Computed values

manganese disulfide (MnS2) [Fd-3m, cubic], AFM, alternating (001) planes by GGA-PBE => magnetic moment per atom 0.00 μB/atom
cobalt nickel oxide CoNiO4, sheet, uniaxial strain εxx = +1%, x ∥ shortest lattice vector by GGA-PBE => magnetic moment per atom 0.17 μB/atom
intermetallic Pt3Cu2Hg3 [P4mm, tetragonal], biaxial ε∥ = -1%, (001) plane by GGA-PBEsol => D(E) averaged from about 0.2 eV below to about 0.2 eV above EF 0.378 states/eV per atom, strain energy 1.415 meV per atom, mean in-plane stress (negative in compression) -1.142 GPa
zinc scandium sulfide Zn2Sc2S5 [P-3m1, trigonal] by PET-OMat-S+D3(BJ) (machine-learned potential) (remark: without LO-TO splitting) => ω_max(Γ) 378 cm^-1